Tl9GdTe6 (I4/m)
functional: r2SCAN+rVV10
effective density of valence states at 300 K: 4.2e+18 per cm³
distance to the next valence band of its spin: 0.60 eV
distance to the valence top of the other spin: 0.02 eV

rubidium (Rb) (I4/mmm)
functional: DFT (r2SCAN)
states at the Fermi level: 0.84 per eV per atom

Cr4TiSe8 (P-3m1)
functional: DFT (r2SCAN)
formation energy: -0.90 eV per atom

magnesium sulfide (MgS) (P63/m)
functional: r2SCAN+rVV10
distance to the next valence band: 0.00 eV

Mn2Bi3 (R-3c)
functional: DFT (r2SCAN)
shear modulus: 15.1 GPa
Young's modulus: 41.1 GPa
Poisson ratio: 0.36
density: 9.22 g/cm³
hydrostatic bulk modulus: 48.5 GPa
universal anisotropy index: 0.19

CoSn (C2/m)
functional: DFT (r2SCAN)
mean Bader charge (Co): -0.26 e
mean Bader charge (Sn): 0.26 e

Ag3NiCl6 (R-3)
functional: r2SCAN+U
nearest neighbours (Ni–Cl): 2.41 Å
nearest neighbours (Ag–Cl): 2.60 Å

Zr4C3 (C2/m)
functional: DFT (r2SCAN)
mean Bader basin volume (Zr): 14.7 Å³
mean Bader basin volume (C): 15.1 Å³

(NH4)2PdCl6 (P21/c)
functional: r2SCAN+rVV10
field gradient Vzz (N): 0.144 ×10²¹ V/m²
field gradient's asymmetry (N): 0.90
quadrupole coupling size (N): 0.071 MHz
highest NQR line (N): 0.069 MHz

Sr2In7 (P-3m1)
functional: DFT (r2SCAN)
volume: 28.4 Å³ per atom

K5AlGe8 (R-3m)
functional: DFT (r2SCAN)
electron mass (in the ab plane): 0.36 m_e
electron mass (along c): 0.98 m_e

C26H22CuN4O10 (P-1)
functional: r2SCAN+rVV10
calculated least direct gap slope with log volume: 2.29 eV
hydrostatic bulk modulus: 12.1 GPa

Cs2CeGe2O6 (R-3m)
functional: r2SCAN+U
field gradient Vzz (Ge): -1.86 ×10²¹ V/m²
field gradient's asymmetry (Ge): 0.00
quadrupole coupling size (Ge): 8.79 MHz
highest NQR line (Ge): 1.47 MHz
field gradient Vzz (O): 8.48 ×10²¹ V/m²
field gradient's asymmetry (O): 0.14

Ti2PbC MAX phase
functional: DFT (r2SCAN)
wavelength (dip in reflectance): 490 nm
reflectance (dip in reflectance): 45 %

AuCdSb (F-43m)
functional: DFT (r2SCAN)
interband ε2 (0.5 eV): 22
interband ε2 (0.75 eV): 22
interband ε2 (1 eV): 17
interband ε2 (1.25 eV): 20
interband ε2 (1.5 eV): 19
interband ε2 (2 eV): 20

LaMg3Co (P21/m)
functional: DFT (r2SCAN)
field gradient Vzz (La): 18.6 ×10²¹ V/m²
field gradient's asymmetry (La): 0.12
quadrupole coupling size (La): 92.7 MHz
highest NQR line (La): 19.8 MHz
field gradient Vzz (Co): 10.3 ×10²¹ V/m²
field gradient's asymmetry (Co): 0.32

Tl2HgUBr8 (P2/m)
functional: r2SCAN+U
volume: 39.1 Å³ per atom

SrEuAu2Sb2 (P-3m1)
functional: r2SCAN+rVV10
sizes of spin moments (with spin-orbit coupling, Eu): 6.84 μB
net spin moment (with spin-orbit coupling): 6.96 μB per formula unit

double perovskite Ba2CoWO6
functional: r2SCAN+U shifted to the HSE06 gap
refractive index at long wavelengths: 2.18
electronic permittivity: 4.75
refractive index at 589 nm: 2.25
Abbe number: 22
onset of direct absorption at 1 per μm: 3.86 eV
calculated onset above band gap: 0.40 eV

La4Ni2Hg3 (P2/m)
functional: DFT (r2SCAN)
electrons per atom (filled shells, La 5d): 2.5
band centre from the Fermi level (filled shells, La 5d): -1.91 eV
electrons per atom (filled shells, La 4f): 0.2
band centre from the Fermi level (filled shells, La 4f): -1.41 eV
electrons per atom (filled shells, Ni 3d): 8.9
band centre from the Fermi level (filled shells, Ni 3d): -1.92 eV

Sr2GaGe (P21/m)
functional: DFT (r2SCAN)
mean Bader basin volume (Sr): 22.3 Å³
mean Bader basin volume (Ga): 35.8 Å³
mean Bader basin volume (Ge): 38.9 Å³

C14H11FN2O3 (Cc)
functional: r2SCAN+rVV10
electron density of states mass: 9.1 m_e
effective density of conduction states at 300 K: 6.9e+20 per cm³
distance to the next conduction band: 0.00 eV
hole mass: 2.0 m_e
hole density of states mass: 5.7 m_e
effective density of valence states at 300 K: 3.4e+20 per cm³

ZnNiAu2O6 (C2/c)
functional: r2SCAN+U
calculated whole band gap of the insulating spin: 1.90 eV

Ag5GeTe6 (C2/m)
functional: r2SCAN+rVV10
states at Fermi level with spin-orbit coupling: 0.51 per eV per atom